Simulation summary

Within GGA-PBEsol, the band of the Si-O stretch of O bonded to Hf and Si (mixed with the Hf-O stretch of O bonded to Hf and Si; one mode per cell) at the reacting site after the step O-HfCl3* + H2Se → O-HfCl2(SeH)* + HCl (earlier: HfCl4 binds at O-H and loses Cl as HCl) on α-cristobalite SiO2(101) with 4.9 single silanols per nm² (1.6 nm² cell) (remark: such values missed their lab check in r2SCAN+rVV10; the product may have lower forms) is found to have a harmonic frequency ω of 1006 cm^-1.